Crystal  System  Theory  Remark  Thermochemical threshold at 0 K [eV]
gas-phase dissociative electron attachment e⁻ + AlH3(NCMe) → AlH2(NCMe) + H⁻  NCMe: acetonitrile  B2GP-PLYP-D3(BJ)//ωB97X-D3(BJ)  not checked against measurements  2.86
the gas-phase dissociative ionization e⁻ + TaCl2Br3 → TaCl2Br2 + Br⁺ + 2 e⁻  -  r2SCAN-D4//ωB97X-D3(BJ)  not checked against measurements  14.87
dissociative electron capture by gaseous SeOCl2 to give SeCl2 + O⁻  -  B2GP-PLYP-D3(BJ)//ωB97X-D3(BJ)  not checked against measurements  2.29
gas-phase dissociative electron attachment e⁻ + SbH2(iPr) → SbH(iPr) + H⁻  -  ωB97M-V//ωB97X-D3(BJ)  not checked against measurements  2.02
the gas-phase dissociative ionization e⁻ + Pt(O2CH)2 → Pt(O2CH)⁺ + O2CH + 2 e⁻  -  ωB97M-V//ωB97X-D3(BJ)  not checked against measurements  13.20
gas-phase dissociative electron attachment e⁻ + ZnMe(NHMe) → ZnMe + NHMe⁻  -  r2SCAN-D4//ωB97X-D3(BJ)  not checked against measurements  2.78
dissociative electron capture by gaseous TiF4(C2H4) to give TiF3(C2H4) + F⁻  -  B2GP-PLYP-D3(BJ)//ωB97X-D3(BJ)  not checked against measurements  2.02
gas-phase dissociative ionization e⁻ + SiF3(acac) → SiF2(acac) + F⁺ + 2 e⁻  acac: acetylacetonato  PBE0-D3(BJ)//ωB97X-D3(BJ)  not checked against measurements  22.30
Mn⁺ + O⁻ ion-pair channel in gas-phase electron–MnO collisions  -  B2GP-PLYP-D3(BJ)//ωB97X-D3(BJ)  not checked against measurements  9.21
the gas-phase ion-pair formation e⁻ + HfCpMe → HfCp⁺ + CH3⁻ + e⁻  -  PBE0-D3(BJ)//ωB97X-D3(BJ)  not checked against measurements; a ground state's spin is unsure  9.05
gas-phase EI fragmentation COF2 + e⁻ → [CF2]⁺ + O + 2e⁻  -  r2SCAN-D4//ωB97X-D3(BJ)  not checked against measurements  18.00
the gas-phase dissociative ionization e⁻ + TiCp(OMe)2 → TiCp(OMe)⁺ + OCH3 + 2 e⁻  -  r2SCAN-D4//ωB97X-D3(BJ)  not checked against measurements  10.34
the gas-phase ion-pair formation e⁻ + SnMe4 → SnMe3⁺ + CH3⁻ + e⁻  -  ωB97M-V//ωB97X-D3(BJ)  not checked against measurements  9.25
gas-phase ion-pair formation e⁻ + Co(CO)2(NO)(CNMe) → Co(CO)2(NO)⁺ + CNMe⁻ (as loosely held pieces) + e⁻  CNMe: methyl isocyanide  r2SCAN-D4//ωB97X-D3(BJ)  not checked against measurements  10.19
dissociative electron ionisation of an isolated IrFCl3 molecule giving neutral IrFCl2, Cl⁺ and 2 outgoing electrons  -  B2GP-PLYP-D3(BJ)//ωB97X-D3(BJ)  not checked against measurements  15.31
the gas-phase dissociative ionization e⁻ + SbMe2(iPr) → SbMe(iPr) + CH3⁺ + 2 e⁻  -  PBE0-D3(BJ)//ωB97X-D3(BJ)  not checked against measurements  12.48